Computed values

Sb_3 on hydroxylated monoclinic HfO2(-111), terminal OH density 2.3 nm⁻², bridging OH density 2.3 nm⁻², lowest flat-lying form by r²SCAN+rVV10 => min. d(Sb–Sb), intracluster 2.75 Å, shortest interatomic distance to O in the surface 2.17 Å, net atomic charge summed over the cluster, Bader method 0.11 e, Hirshfeld net spin population N↑ − N↓ of the cluster 0.8 μ_B, E_adh, frozen free-cluster reference (positive = bound) 1.43 eV
a 6-atom Sb cluster on bare ZrN(100), lowest heaped or upright form by r²SCAN+rVV10 (remark: the program warned about an electronic state) => min. d(Sb–Sb), intracluster 2.81 Å, shortest interatomic distance to N in the surface 2.81 Å, net atomic charge summed over the cluster, Bader method -2.32 e, Hirshfeld net spin population N↑ − N↓ of the cluster 0.0 μ_B, E_adh, frozen free-cluster reference (positive = bound) 9.14 eV
antimony cluster (n = 2) on a bare RuO2(110) substrate, lowest heaped or upright form by DFT (PBEsol) (remark: the slab's magnetism may be an artefact) => min. d(Sb–Sb), intracluster 2.57 Å, shortest interatomic distance to O in the surface 2.09 Å, net atomic charge summed over the cluster, Bader method 0.65 e, Hirshfeld net spin population N↑ − N↓ of the cluster 0.6 μ_B, E_adh, frozen free-cluster reference (positive = bound) 1.27 eV
Sb_4 on Si(100)-(2×1) fully terminated by H at one H per dimer atom, lowest heaped or upright form by r²SCAN+rVV10 => min. d(Sb–Sb), intracluster 2.82 Å, shortest interatomic distance to H in the surface 3.05 Å, net atomic charge summed over the cluster, Bader method 0.07 e, Hirshfeld net spin population N↑ − N↓ of the cluster 0.0 μ_B, E_adh, frozen free-cluster reference (positive = bound) 0.41 eV